Computed values

Task: estimate the MACE-MPA-0 (machine-learned potential) result for the Sb_Ge defect in ordered LiSn₀.₅Ge₀.₅S₂ (Cm, No. 8) (1 of 4 replaced).
Answer: ΔE_sub 1.30 eV

Q: What does r2SCAN meta-GGA give for the Ge_Zn defect (site 1 of 2) in Zn₃Ta₂O₈ (C2/c, No. 15) (1 of 6 replaced)?
A: The ΔE_sub is 2.24 eV.

Q: What does BEEF-vdW give for the O_F defect in rutile-type NiF₂ (1 of 16 replaced) (remark: doubtful: it includes the strain energy of another functional's geometry)?
A: The ΔE_sub is 2.36 eV.

Q: What does DFT (PBEsol) give for the In_Y defect in LaYSeS (R3m, No. 160) (1 of 7 replaced)?
A: The ΔE_sub is 3.41 eV.

Task: estimate the PET-OMat-S (machine-learned potential) result for the Si_Ge defect (site 2 of 3) in ordered Sn₀.₄Ge₀.₆ (C2/m, No. 12) (1 of 18 replaced).
Answer: ΔE_sub 0.24 eV

Task: estimate the rVV10 result for the Cl_S defect (next to 2 Cd and 2 Mg) in Mg₃Cd₃S₂Te₄ (P1, No. 1) (1 of 6 replaced) (remark: doubtful: it includes the strain energy of another functional's geometry).
Answer: ΔE_sub 0.46 eV

Q: What does r²SCAN+rVV10 give for the Al_Cr defect in BaCrS₂ (P4/nmm, No. 129) (1 of 8 replaced)?
A: The ΔE_sub is -0.28 eV.

Q: What does DFT-LDA give for the Ge_As defect (5-fold site) in Ca₂Ni₃As₄ (P4mm, No. 99) (1 of 16 replaced) (remark: doubtful: it includes the strain energy of another functional's geometry)?
A: The ΔE_sub is 0.54 eV.

Task: estimate the r2SCAN meta-GGA result for Ta substituting for Sn in MnCo2Sn (Fm-3m) (1 in 8).
Answer: ΔE_sub -0.92 eV

Q: What does r2SCAN meta-GGA give for the Ru_Rh defect in Rh₂CuGe (Fm3̄m, No. 225) (1 of 16 replaced) (remark: doubtful)?
A: The ΔE_sub is 0.73 eV.

Task: estimate the r2SCAN meta-GGA result for the Zn_Pt defect (site 4 of 5) in Pt₅Cu₃ (P1, No. 1) (1 of 15 replaced).
Answer: ΔE_sub -0.92 eV

Q: What does OFR2 give for the Bi_Fe defect (site 1 of 2) in α-FeMoO₄ (1 of 4 replaced) (remark: doubtful: it includes the strain energy of another functional's geometry)?
A: The ΔE_sub is 1.80 eV.

Q: What does r2SCAN meta-GGA give for the Pt_Pd defect in Hf₂PdAg₃ (P4mm, No. 99) (1 of 4 replaced)?
A: The ΔE_sub is -0.76 eV.

Task: estimate the r²SCAN+rVV10 result for Au substituting for Ge in α-GeTe (R3m) (1 in 16) (remark: doubtful: it includes the strain energy of another functional's geometry).
Answer: ΔE_sub 0.54 eV

Task: estimate the HSE06 hybrid DFT result for the Sc_Zr defect in Zr₂WTiTe₈ (P1̄, No. 2) (1 of 6 replaced) (remark: doubtful: it includes the strain energy of another functional's geometry).
Answer: ΔE_sub -0.44 eV

Task: estimate the WC result for Ni substituting for Si (site 2 of 3) in SrSi6 (Cmcm) (1 in 36) (remark: doubtful: it includes the strain energy of another functional's geometry).
Answer: ΔE_sub -1.01 eV

Task: estimate the r2SCAN meta-GGA result for the Ni_Zn defect (next to 7 Ag, 2 Au and 3 Zn) in Au₂Ag₅Zn₄ (C2/m, No. 12) (1 of 12 replaced).
Answer: ΔE_sub 0.63 eV

Task: estimate the HSE06 hybrid DFT result for the Ni_S defect in GaS (R3̄m, No. 166) (1 of 14 replaced) (remark: doubtful: it includes the strain energy of another functional's geometry).
Answer: ΔE_sub 3.18 eV

Task: estimate the r2SCAN meta-GGA result for the Ga_Si defect (5-fold site) in ordered CaPd₂Sn₀.₅Si₁.₅ (P4̄m2, No. 115) (1 of 12 replaced).
Answer: ΔE_sub 0.14 eV

Q: What does r²SCAN+D3(BJ) give for the P_As defect (3-fold site) in As₃Se₂ (R3̄m, No. 166) (1 of 21 replaced)?
A: The ΔE_sub is 0.18 eV.

Task: estimate the r²SCAN+rVV10 result for the Ni_Cu defect in Mg₂IrCuO₆ (R3, No. 146) (1 of 4 replaced) (remark: doubtful: the cells may be in different spin or electronic states, so their differences needn't come from the stated change).
Answer: ΔE_sub -2.07 eV

Task: estimate the DFT (PBEsol) result for the Nb_V defect (next to 2 Ru and 6 V) in V₈Ru (I4/mmm, No. 139) (1 of 24 replaced).
Answer: ΔE_sub 0.35 eV

Task: estimate the DFT (PBEsol) result for Al substituting for Zn in CaAu2Zn2Ga2 (R-3m) (1 in 8).
Answer: ΔE_sub -0.34 eV

Q: What does r2SCAN meta-GGA give for the Zn_Pd defect in MgPd₂Cu (P4/mmm, No. 123) (1 of 16 replaced)?
A: The ΔE_sub is 0.34 eV.